{"formula": "reaction step RhCl(PF3)2* + Al(N(CH3)2)2* → Rh(PF3)2* + Al(N(CH3)2)2Cl* on RhAl(110) with both Al and Rh in the terminating layer", "xc": "harmonic transition-state theory on r²SCAN+rVV10//rev-vdW-DF2", "remark": "the same calculation in rev-vdW-DF2 missed its lab check on barriers; only an estimate, as no saddle converged; further bonds break past the saddle", "log10 k_fwd (s⁻¹ per site, unit coverages) at 200 °C": 1.6, "log10 k_fwd (s⁻¹ per site, unit coverages) at 300 °C": 3.6, "log10 k_fwd (s⁻¹ per site, unit coverages) at 400 °C": 5.1, "common logarithm of the rate constant of the back reaction in s⁻¹ per site, at 300 °C and unit coverages": -4.7}
{"formula": "fluorinated (-111)-oriented slab of monoclinic ZrO2 with 18.0 × 10¹⁴ fluorine atoms per cm²", "case": "reaction Zr* + 4 F* + Ga(NMe2)3(g) → Zr vacancy + ZrF3(NMe2)(g) + GaF(NMe2)2(g) at a top Zr atom (originally bonded to already come out onto the surface, 6.4 Å from its site, and has 6 F), with surface reconstruction, 1.33 nm² surface cell", "xc": "r²SCAN+rVV10", "remark": "this method missed its lab check on which materials etch; the surface has many rebuilt forms, and lower ones may exist; the surface is metastable, as it has a lower form", "overall reaction energy per atom removed [eV]": 2.92}
{"formula": "pair of neutral Ni and Mo atoms in vacuum", "case": "lowest state found, referenced to the free atoms", "xc": "scalar-relativistic ωB97M-V", "remark": "not checked against measurements", "interaction energy at a separation of 0.25 Å [eV]": 11867.7, "interaction energy at a separation of 0.3 Å [eV]": 7603.4, "interaction energy at a separation of 0.35 Å [eV]": 5098.8, "interaction energy at a separation of 0.4 Å [eV]": 3546.0, "interaction energy at a separation of 0.45 Å [eV]": 2523.0, "interaction energy at a separation of 0.5 Å [eV]": 1846.1}
{"formula": "C14 ReBe2", "case": "at the r2SCAN equilibrium geometry", "xc": "r²SCAN with spin–orbit coupling", "specific Sharvin conductance, (0001) plane [×10¹⁵ S/m²]": 0.809, "specific Sharvin conductance, (10-10) plane [×10¹⁵ S/m²]": 0.685, "specific Sharvin conductance, (11-20) plane [×10¹⁵ S/m²]": 0.684, "specific Sharvin conductance, (10-11) plane [×10¹⁵ S/m²]": 0.728}